Computed values

HSE06 on r2SCAN geometries run on low-density a-InGaZnO4 (ρ = 5.24 g/cm³), Ga atom (bonded to 4 O at 1.80 to 1.90 Å) (the lower in coupling of 2 such), defect-free, quenched sample 5 (remark: such values missed their lab check; a learned potential made the glass) finished: C_Q(⁷¹Ga) = -14.1 MHz